Q: What does DFT (r2SCAN) give for AlSiP3(0 0 1) surface (space group Pnma, No. 62)?
A: The ionisation energy is 5.33 eV.

Task: estimate the hybrid DFT (HSE06) result for InSbSe (space group P21/m, No. 11).
Answer: calculated band gap 1.34 eV